- Sb<sub>2</sub>Se<sub>2</sub>Te, sheet, biaxial in-plane strain ε = +2.25%: revPBE+SOC (remark: doubtful) electron affinity χ 5.0 eV
- PbSnCl4, sheet, +4% uniaxial strain along a shortest lattice vector: GGA-PBE electron affinity χ 4.4 eV